Computed values

HSE06 hybrid DFT run on ordered Hf0.5Zr0.5O2 [#7], (La(Hf)–H(i)) defect complex, polar orthorhombic phase, Hf and Zr in alternate (001) planes, charge +1, spin 1/2, about C1 symmetry, nucleus: Hf with 7 O at 2.03 to 2.25 Å, 2.09 Å from the atom with the most spin (remark: a lower, rearranged state exists) finished: local spin population from Voronoi analysis = -0.013 electrons, N_s↑ − N_s↓ in the atom's PAW sphere = -0.001 electrons, d-orbital spin population in the atom's PAW sphere = -0.012 electrons
RPBE ΔSCF on r2SCAN+rVV10 geometries run on pristine tungsten (110) substrate, surface W atom (bonded to 10 W, and to Mg of the adsorbate; 0.1 Å below the adsorbate-free surface's top heavy atom; one of 2 alike) beside intact adsorbed MgCp2, coverage 0.88 per nm² (remark: its lab check passed, but had no case like this; partly dissociated, with a bond stretched by over 18%) finished: W 4f7/2 binding energy (referenced to the Fermi level, calibrated to one measured line) = 30.90 eV, E_B(W 4f7/2) − E_B(substrate W 4f7/2) = -0.49 eV
r2SCAN+rVV10 on r2SCAN geometries run on initially bare Si(100), with buckled dimers (p(2×2)), after adding 10.2 Cl per nm², one impact of a neutral 25 eV Kr atom, incident along the normal, aimed at a point 0.1 Å from the highest Si atom, on a line that passes 1.85 Å from Cl 1.0 Å above the top and 0.10 Å from Si at the top, slab at 0 K (remark: not checked against measurements; a longer run might end differently; one trajectory, not a mean) finished: energy of the relaxed post-impact slab and all outgoing species at rest, relative to the initial slab plus the isolated projectile = 4.14 eV
DD-PBE0 on HSE06 geometries run on rutile O2Ti [#136], Hg(Ti) center, charge -1, spin 1/2, about Ci symmetry, nucleus: O with 2 Ti at 1.89 to 1.90 Å and 1 Hg at 2.11 Å, 2.11 Å from the atom with the most spin, mean of 2 alike (remark: this charge is never the stable one) finished: isotropic hyperfine parameter a for ¹⁷O = -36.0 MHz, axial component of the ¹⁷O hyperfine tensor, (A∥ − A_iso)/2 = -12.4 MHz, ¹⁷O quadrupole coupling constant = -4.54 MHz, local spin population from Voronoi analysis = 0.077 electrons
HSE06 hybrid DFT run on monoclinic O2Zr [#14], (La(Zr)–Nb(Zr)) defect complex, charge +1, spin 1/2, about C1 symmetry, nucleus: La with 7 O at 2.31 to 2.43 Å, part of the defect, 4.39 Å from the atom with the most spin (remark: a lower, rearranged state exists) finished: local spin population from Voronoi analysis = 0.022 electrons, N_s↑ − N_s↓ in the atom's PAW sphere = 0.003 electrons, PAW-sphere p spin population of the atom = 0.014 electrons, d-orbital spin population in the atom's PAW sphere = 0.003 electrons, f-orbital spin population in the atom's PAW sphere = 0.003 electrons
RPBE-D3//r2SCAN+rVV10 run on W(NtBu)2(NMe2)2 adsorbed on Si0.5Ge0.5(100), with OH on each dimer's Si and H on its Ge, on alternate sides of the row, coverage 0.41 per nm², intact (remark: not checked against measurements; one random arrangement of the alloy) finished: adsorption energy E_ads (negative = exothermic) = -0.89 eV
DFT (PBEsol) run on Sr-substituted HfO2 in the tetragonal P42/nmc structure (6.25% of cation sites, filled layer by layer in adjacent planes normal to the polar phase's c axis) with charge-balancing vacancies on 3.12% of the O sublattice, stress-free, Hf30Sr2O62 cell (remark: the same calculation in r2SCAN+rVV10 missed its lab check; the tetragonal cell is distorted, and is tetragonal only on average) finished: total energy relative to the ferroelectric orthorhombic phase (Pca21) = 8.2 meV per formula unit
rev-vdW-DF2 run on CH3 on the Ir(211) surface at a hexafluoroacetylacetonate precoverage of 1.6 nm⁻², 1.82 nm² cell, hfac: hexafluoroacetylacetonate (remark: this method missed its lab check on clean surfaces) finished: E_ads (negative if bound) = -2.75 eV
PBEsol ΔSCF on r2SCAN+rVV10 geometries run on bare CoSi2(111), ending in a Si-Co-Si trilayer, surface Co atom (bonded to 7 Si, and to Zr of the adsorbate; 0.6 Å below the adsorbate-free surface's top heavy atom; one of 3 alike) beside intact adsorbed ZrCp(NMe2)3, coverage 0.91 per nm² (remark: its lab check passed, but had no case like this; partly dissociated, with a bond stretched by over 18%; its calibration, in a metal, may not carry over) finished: Co 2p3/2 binding energy (referenced to the Fermi level, calibrated to one measured line) = 778.43 eV
RPBE//rev-vdW-DF2 run on the reaction SiICH2CHCH2* → CH2CHCH2* + SiI* on Ni/Si-terminated NiSi(010) (axes b < a < c) (remark: the saddle has no imaginary mode on a rigid slab; the barrier may be too low, as DFT didn't follow the whole path) finished: intrinsic activation energy of the surface step, from the adsorbed reactant = 0.79 eV
r2SCAN meta-GGA run on Hf on Si's site near the interface of monoclinic HfO2(001) on amorphous SiO2, 1.6 Å into the amorphous SiO2 from interface 2, at a site bonded to 4 O, Fermi level at the VBM of monoclinic HfO2, against hcp Hf and Si (remark: one site in one model; includes a wider rearrangement of the stack; not checked against measurements) finished: defect formation energy in charge state -1 = 4.65 eV
r2SCAN on HSE06 geometries run on 4H-CSi, complex formed by substitutional vanadium on the Si site and an interstitial F atom, 4H polytype, charge +1, spin 1/2, on the quasi-cubic site of Si, about C1 symmetry, nucleus: C with 3 Si at 1.85 to 1.87 Å and 1 V at 1.96 Å, 1.96 Å from the atom with the most spin (remark: in a test radical the isotropic part was over 25% off the all-electron value) finished: isotropic ¹³C hyperfine coupling constant = -11.8 MHz, b(¹³C) (where A∥ = a + 2b) = 2.04 MHz